Simulation summary

crystal & system & theory & remark & result \\
\hline
a 3-layer stack of H-MoTe2 in AbA CaC AbA stacking & sites lettered from the bottom, anions in capitals & r²SCAN+rVV10 & - & interlayer distance between the facing atomic planes of layers 1 and 2 from the bottom 3.568 Å; interlayer distance between the facing atomic planes of layers 2 and 3 from the bottom 3.568 Å \\
a 4-layer stack of InSe in AbbA CaaC AccA CaaC stacking & sites lettered from the bottom, anions in capitals & optB86b-vdW & not checked against measurements & interlayer distance between the facing atomic planes of layers 1 and 2 from the bottom 3.011 Å; interlayer distance between the facing atomic planes of layers 2 and 3 from the bottom 3.073 Å; interlayer distance between the facing atomic planes of layers 3 and 4 from the bottom 3.076 Å \\
5-layer stack of WSe2 in AbA BcB AbA BcB CaC stacking & stacking order: bottom → top, anions: uppercase & r²SCAN+rVV10 & - & interlayer distance between the facing atomic planes of layers 1 and 2 from the bottom 3.277 Å; interlayer distance between the facing atomic planes of layers 2 and 3 from the bottom 3.271 Å; interlayer distance between the facing atomic planes of layers 3 and 4 from the bottom 3.271 Å; interlayer distance between the facing atomic planes of layers 4 and 5 from the bottom 3.278 Å \\
5-layer stack of WS2 in AbA CaC BcB CbC BcB stacking & stacking order: bottom → top, anions: uppercase & DFT-LDA & not checked against measurements & interlayer distance between the facing atomic planes of layers 1 and 2 from the bottom 2.936 Å; interlayer distance between the facing atomic planes of layers 2 and 3 from the bottom 2.941 Å; interlayer distance between the facing atomic planes of layers 3 and 4 from the bottom 2.953 Å; interlayer distance between the facing atomic planes of layers 4 and 5 from the bottom 2.949 Å \\
monolayer WSe$_2$ on bilayer MoSe$_2$ with the bottom-to-top stacking sequence AbA CaC AcA & site order bottom to top, uppercase = anion, coherently strained layers & r²SCAN+rVV10 & not checked against measurements & interlayer distance between the facing atomic planes of layers 1 and 2 from the bottom 3.250 Å; interlayer distance between the facing atomic planes of layers 2 and 3 from the bottom 3.257 Å \\
5-layer stack of BN in Ab Bc Cb Ba Ab stacking & stacking order: bottom → top, anions: uppercase & optB86b-vdW & not checked against measurements & interlayer distance between the facing atomic planes of layers 1 and 2 from the bottom 3.259 Å; interlayer distance between the facing atomic planes of layers 2 and 3 from the bottom 3.263 Å; interlayer distance between the facing atomic planes of layers 3 and 4 from the bottom 3.248 Å; interlayer distance between the facing atomic planes of layers 4 and 5 from the bottom 3.275 Å \\
5-layer stack of GaS in AbbA CaaC AbbA CaaC AbbA stacking & stacking order: bottom → top, anions: uppercase & optB86b-vdW & not checked against measurements & interlayer distance between the facing atomic planes of layers 1 and 2 from the bottom 3.128 Å; interlayer distance between the facing atomic planes of layers 2 and 3 from the bottom 3.128 Å; interlayer distance between the facing atomic planes of layers 3 and 4 from the bottom 3.128 Å; interlayer distance between the facing atomic planes of layers 4 and 5 from the bottom 3.128 Å \\
5L-MoS$_2$ in the AbA/CaC/AcA/CbC/BcB stacking configuration & stacking order: bottom → top, anions: uppercase & rev-vdW-DF2 & not checked against measurements & interlayer distance between the facing atomic planes of layers 1 and 2 from the bottom 3.018 Å; interlayer distance between the facing atomic planes of layers 2 and 3 from the bottom 3.041 Å; interlayer distance between the facing atomic planes of layers 3 and 4 from the bottom 3.017 Å; interlayer distance between the facing atomic planes of layers 4 and 5 from the bottom 3.041 Å \\